First-principles data

## 4H-silicon carbide in P6$_3$mc, Sc atom occupying a Si lattice site neighboring an O atom occupying a C lattice site, 4H polytype, charge -1, on the C site with 4 Si at 1.88 to 1.90 Å and the Si site with 4 C at 1.88 to 1.89 Å, atom: Si with 1 O at 1.67 Å and 3 C at 1.84 to 1.89 Å, 1.7 Å from the defect
r2SCAN ΔSCF results
remark: such values missed their lab check; the frozen core may make Si's shifts 10 to 20% too large
Si 2p XPS chemical shift vs. the equivalent site in the defect-free crystal: 0.48 eV
Si 2p core-level binding energy shift relative to the average over Si sites in the perfect crystal: 0.46 eV
initial-state contribution to the Si 2p core-level shift relative to the same site in the perfect crystal: 0.33 eV
ΔE$_B$(Si 2p) due to final-state effects (vs. the same site in the pristine host): 0.15 eV

## oxygen interstitial close to the amorphous ZrO$_2$/amorphous Al$_2$O$_3$ interface, 4.3 Å into the amorphous ZrO2 from interface 1, bonded to 1 O + 2 Zr at charge +2, bonded to 3 Zr at charge -2, Fermi level at the VBM of amorphous ZrO2, against O2 molecules
HISS results
remark: one site in one model; not checked against measurements
formation energy of the defect with charge q = 0: 0.44 eV
formation energy of the defect with charge q = -1: 3.64 eV

## dissociative electron attachment to gas-phase TaCl$_5$(PH$_3$) yielding Cl⁻ and TaCl$_4$(PH$_3$)
CCSD(T)//ωB97X-D3(BJ) results
remark: not checked against measurements
0 K thermochemical threshold energy: 0.12 eV

## amorphous oxide of Ga and Zn in the atomic ratio 5:1, Ga atom (bonded to 4 O; 2.46 Å from the defect) at interstitial H (charge -1; as a hydroxyl; nearest metals Ga at 2.5 Å, Ga at 2.8 Å, Ga at 2.8 Å, Ga at 2.8 Å and Zn at 3.2 Å)
LAK on r2SCAN geometries results
remark: such values missed their lab check; a learned potential made the glass; metals trap two of the electrons
⁷¹Ga quadrupole coupling C_Q (eQV_zz/h): -22.5 MHz

## hydroxyl-covered (0001) face of alpha-Al$_2$O$_3$ with 15.3 bridged OH groups/nm², band of the O-H stretch of weakly hydrogen-bonded OH bonded to two Al (mixed with the O-H stretch of hydrogen-bonded OH bonded to two Al; one mode per cell) at the reacting site after the step O-H* + SiH2Cl2 → O-SiH2Cl* + HCl, 1.4 nm² surface cell
GGA-PBEsol results
remark: not checked against measurements; the product may have lower forms; rough, from few k-points
IR band intensity per simulation cell (sum over both field directions parallel to the surface): 110 km/mol

## beta-Si3N4 in P63/m, Ti on Si's site next to a vacancy of N, on the N site with 3 Si neighbours at a mean 1.73 Å, net spin 1 μB at charge 0 and 0 μB at charge -1
r²SCAN results
remark: such energies were too low in their lab check
vertical emission energy for recombination of a conduction band electron with the defect in charge state 0: 1.92 eV
vertical photoionization energy for electron emission from charge state -1: 3.48 eV
vertical optical emission energy, defect to valence band, charge -1 before capture: 1.51 eV
vertical excitation energy from the VBM to the defect level, initial charge state 0: 3.07 eV

## gaseous TiF3(NMe2), name: (dimethylamido)trifluorotitanium
CCSD(T)//ωB97X-D3(BJ) results
remark: not checked against measurements
first vertical ionization energy: 9.62 eV
adiabatic ionization potential: 8.97 eV
vertical EA: 0.21 eV
adiabatic electron affinity: 1.05 eV

## rock-salt MgO with 1 Al in place of Mg and 1 Li in place of Mg in a 16 f.u. cell, zero-stress geometry in I4/mmm, lowest-energy atomic arrangement found, axes chosen so that a$_{pc}$ ≤ b$_{pc}$ ≤ c$_{pc}$
PBEsol on r2SCAN+rVV10 geometries results
remark: not checked against measurements
mean Born dynamical charge of magnesium in the a direction: 1.96 e
mean Born charge of magnesium in the b direction: 1.96 e
mean Born effective charge Z*$_{cc}$ of Mg: 1.96 e
mean Born dynamical charge of lithium in the a direction: 1.09 e
mean Born charge of lithium in the b direction: 1.09 e
mean Born effective charge Z*$_{cc}$ of Li: 1.11 e

## amorphous oxide of In and Zn in the atomic ratio 1:2, Zn atom (bonded to 4 O; to 5 O without the defect; 3.21 Å from the defect) at interstitial H (charge -1; as H on metal; nearest metals Zn at 1.6 Å, In at 1.9 Å, Zn at 2.1 Å, Zn at 2.6 Å and Zn at 3.2 Å)
HSE06 on r2SCAN geometries results
remark: such values missed their lab check; a learned potential made the glass; usually not the lowest form at this charge
⁶⁷Zn C_Q: 29.6 MHz

## gaseous Ni(CO)3(OH2), name: aquatricarbonylnickel
binary-encounter-Bethe (BEB) theory on G0W0 levels//ωB97X-D3(BJ) results
remark: not checked against measurements
total electron-impact ionization cross section at the peak: 16.2 Å²
electron energy at the peak of the ionisation cross section: 101 eV

## rutile germanium oxide, Hg atom occupying a Ge lattice site, lowest formation energy configuration for each q
HSE results
remark: not checked against measurements
E$_f$(strained) − E$_f$(unstrained) for q = -2 at E$_F$ = E$_{VBM}$, hydrostatic ΔV/V$_0$ = -1.5%: 454 meV
E$_f$(strained) − E$_f$(unstrained) for q = -2 at E$_F$ = E$_{VBM}$, hydrostatic ΔV/V$_0$ = +1.5%: -437 meV
ΔE$_{form}$ (-2% biaxial strain, (001) plane, q = -2, E$_F$ at VBM): 745 meV
ΔE$_{form}$ (+2% biaxial strain, (001) plane, q = -2, E$_F$ at VBM): -607 meV
formation energy relative to the unstrained crystal at -1% strain under [100] uniaxial stress, charge -2, Fermi energy at the valence band edge: 101 meV
formation energy relative to the unstrained crystal at +1% strain under [100] uniaxial stress, charge -2, Fermi energy at the valence band edge: -86 meV

## hydroxylated m-HfO$_2$($\bar{1}$11) slab carrying 2.3 terminal OH and 2.3 bridging OH groups per square nanometre, reaction O-H* + GeBr4 → O-GeBr3* + HBr (first ligand exchange), cell area 1.31 nm²
HSE06-D3(BJ)//r2SCAN+rVV10 results
remark: r2SCAN+rVV10 missed its lab check on barriers; other bonds change too
forward barrier relative to an intermediate: 0.82 eV
E$_{TS}$ relative to the separated reactants: -0.75 eV
barrier for the reverse step from an intermediate: 1.19 eV
effective activation barrier E$_{eff}$ (maximum height of any state above any preceding state, desorption included): 1.38 eV